Formula; System; Method; Remark; Result
gaseous MoOCp(CO)(NO); -; ωB97X-D3(BJ); -; net dipole moment 4.87 D
gaseous SiH2(NH2)2; -; ωB97X-D3(BJ); -; net dipole moment 0.73 D
gaseous Re(OOH)F5; -; ωB97X-D3(BJ); -; net dipole moment 3.94 D
gaseous Ir(iPr-amd)(C2H4); name: (N,N'-diisopropylacetamidinato)(ethylene)iridium; ωB97M-V without VV10//ωB97X-D3(BJ); -; net dipole moment 3.08 D
gaseous Mo((CH3)3CN)2ClI; -; ωB97X-D3(BJ); -; net dipole moment 4.97 D
gaseous VO(CH3CH(CH3)O)Cl2; -; ωB97X-D3(BJ); -; net dipole moment 4.12 D
gaseous Ru(acac)3; acac: acetylacetonate; ωB97X-D3(BJ); -; net dipole moment 0.90 D
gaseous Rh(CH3C(O)O)(C2H4)2; -; ωB97X-D3(BJ); -; net dipole moment 0.66 D
free pair of neutral osmium and mercury atoms; lowest-energy state found, μ > 0 for Hg(δ+) polarity; scalar-relativistic r²SCAN; -; "electric dipole moment at an internuclear distance of 1 Å -1.57 D; electric dipole moment at an internuclear distance of 1.1 Å 1.12 D; electric dipole moment at an internuclear distance of 1.2 Å 0.12 D; electric dipole moment at an internuclear distance of 1.3 Å -0.31 D; electric dipole moment at an internuclear distance of 1.4 Å 0.19 D; electric dipole moment at an internuclear distance of 1.5 Å 0.81 D"
gaseous SiH2(N(CH3)2)(OCH(CH3)2); -; ωB97X-D3(BJ); -; net dipole moment 1.91 D
gaseous Gd(C2H12B2N)3(thf) (C2H12B2N has SMILES [BH3-][N+]([BH3-])(C)C); from the crystal with space group Pca21, 8 formula units per primitive cell, an ordered model of a disordered crystal; rev-vdW-DF2; -; "permanent electric dipole moment (μ) 4.23 D; Gd-O bond length (avg.) 2.490 angstrom; Gd-B bond length (avg.) 2.795 angstrom"
gaseous RhH(SiHCl2)(C2H4)2(acac); acac: acetylacetonate; ωB97X-D3(BJ); a species has a lower, rearranged form; net dipole moment 5.21 D